DFT results

Formula, System, Method, Remark, Result
reaction CH3C* → CH3* + C* on Si-terminated ZrSi2(021) (axes c < a < b), -, rev-vdW-DF2, -, "breaking C–C bond length in the transition state 2.13 Å; transition-state imaginary-mode wavenumber with immobile slab atoms, sign dropped 477 1/cm; net Bader charge on the adsorbate in the activated complex -2.19 e; ΔE_ZPE‡ for the forward reaction -0.08 eV"
H_i in a-Ga-Zn-O (Ga:Zn = 1:1), -, HSE06, "a learned potential made the glass; not checked against measurements; leaves out levels buried in the valence band; some of its traps are shallow in r2SCAN, and may ionise in a larger cell", "standard deviation over sites of the filled Kohn-Sham defect level (charge -1, as a hydroxyl beside two trapped electrons) 0.39 eV"
otherwise clean Ge(001)-2×1 with an in-plane strain of −3.0%, "reaction Cl* + H* → HCl(g) (recombinative desorption) at the two atoms of one dimer (Ge-Cl and Ge-H), surface supercell of 2.41 nm²", RPBE//r2SCAN+rVV10, not checked against measurements, "energy of reaction to the separated products 1.22 eV; ΔE(ads. products), pre-desorption reaction energy 1.27 eV; energy of desorption of the gaseous product -0.04 eV"
monoanion [TeO(OH)5]⁻ in water solution, S = 0 state in an octahedral environment, ωB97M-V/SMD//B3LYP-D4 with 12 explicit outer waters, -, average total charge on the outer waters (IAO analysis) -0.24 e
Br/NiAl(110) with 17.3 Br atoms nm⁻² adsorbed on the originally clean surface, "reaction Br(g) → Br(surface), cell area 0.92 nm²", r2SCAN+rVV10, "this method missed its lab check; a rebuilt layer, which a real surface needn't reach", mean energy change of the reaction on going from zero to this coverage -2.59 eV
isolated neutral Al–Sn diatomic system, "most stable electronic state found, E = 0 for the dissociated atoms", scalar-relativistic PBE0, not checked against measurements, interaction energy at a separation of 0.6 Å 713.1 eV; interaction energy at a separation of 0.7 Å 443.4 eV; interaction energy at a separation of 0.8 Å 277.1 eV; interaction energy at a separation of 0.9 Å 171.3 eV; interaction energy at a separation of 1 Å 108.1 eV; interaction energy at a separation of 1.1 Å 69.99 eV
the transition state in the aqueous cleavage of the Ge-S bond of GeH2(OH)-SGeH3 (a cluster model of GeS2) by acid hydrolysis with H3O⁺, "3 further explicit waters, etchant at 1 mol/L, direct path with no adduct; at this point: Ge-O forms, Ge-S breaks and 2 H transfers", B3LYP-D4/C-PCM, -, d(Ge–S) for the bond to the leaving group 2.482 Å; magnitude of the unstable-mode frequency 912 1/cm; forming Ge–O bond distance 2.208 Å; angle between the forming bond and the leaving-group bond 177 degrees
gas-phase reaction SiH3Me + H2O → SiH3(OH) + CH4, -, PBE0-D3(BJ), not checked against measurements; the barrier from the reactants' complex may be much higher, "one-step barrier height in enthalpy at 298 K with respect to the free reactants 177.9 kJ mol⁻¹; activation entropy at 298 K and 1 bar for a single step, relative to separated reactants -135 J/(mol K)"
non-crystalline InGaZnO4, "In atom (bonded to 5 O; 3.27 Å from the defect) at interstitial H (charge -1; as H on metal; nearest metals Ga at 1.6 Å, Ga at 2.1 Å, Zn at 3.3 Å, In at 3.3 Å and Ga at 3.3 Å)", HSE06 on r2SCAN geometries, "such values missed their lab check, which had only other elements; a learned potential made the glass; usually not the lowest form at this charge", ¹¹⁵In quadrupole coupling C_Q (eQV_zz/h) 298 MHz
"capacitor at V = 0 (film: wurtzite GaN (0001), both electrodes: CoSi2 (111) with Si termination)", "film thickness 8 cation planes, fluorite CoSi2 electrodes strained to the film, sharp interfaces, single domain", r2SCAN+rVV10, not checked against measurements, "lowest eigenvalue of the in-plane strain tensor of the electrode matched to the film (tension positive) -2.1 %; higher principal misfit strain in the electrode fitted to the film (+ tensile, − compressive) -2.1 %"
non-crystalline In–Ga–Zn oxide with [In]:[Ga]:[Zn] = 1:2:1, "O atom (bonded to 4 Zn at 1.85 to 2.00 Å), quenched structure 4, no defects", LAK on r2SCAN geometries, such values missed their lab check; a learned potential made the glass, ¹⁷O C_Q -1.91 MHz
anatase titanium dioxide, "tungsten substitutional on titanium next to a titanium vacancy defect, at the lowest point of the migration energy curve", HSE06, not checked against measurements, "relaxation volume in charge state -2 with the Fermi level at the valence band maximum 4.1 Å³; charge-state -2 relaxation volume, Fermi level pinned to the conduction band edge 4.6 Å³"